Simulation summary

PBEsol gives HfZr2N3 (hafnium zirconium nitride) in P-3m1 a formation energy per atom of -1.98 eV atom⁻¹.
PBE predicts that zinc at the aluminum position (site 1 of 2) in GaAl2Sb3 (gallium aluminum antimonide) in P3m1 (doped with 5.56% zinc) has a length of lattice vector a of 4.401 Å, a c-axis lattice parameter of 10.77 Å, a mean distance between the dopant and its 4 nearest neighbours of 2.654 Å and a relative change in volume per atom of -0.252 %.